First-principles data

a-InGaZnO4 (low density, 4.75 g/cc), Zn atom (bonded to 4 O; 3.30 Å from the defect) at an O vacancy holding one H (charge +1; as H on metal; the missing O was bonded to 2 In and 1 Ga; nearest metals Ga at 1.7 Å, In at 2.1 Å, Zn at 3.3 Å, In at 3.4 Å and In at 3.6 Å)
functional: LAK on r2SCAN geometries
remark: such values missed their lab check; a learned potential made the glass; includes a lasting rearrangement of the glass
quadrupole coupling C_Q of ⁶⁷Zn: -30.3 MHz

amorphous SiO2 with 4.1 OH per 100 Å² of surface, reaction [C6H4N3]* + Hf(NMe2)4 → NMe2* + [C6H4N3]Hf(NMe2)3 (Hf(NMe2)4 = tetrakis(dimethylamido)hafnium) at a full inhibitor layer of benzotriazole (bound by benzotriazole + OH* → C6H4N3* + H2O; 2.1 per nm²), A = 1.45 nm² per cell
functional: rev-vdW-DF2//r2SCAN+rVV10
remark: not checked against measurements; an unconfirmed saddle; one patch of a glass that a learned potential made; the slab has a lower form
transition-state energy (relative to the separated reactants): 0.21 eV
activation barrier (from the adsorbed state): 0.99 eV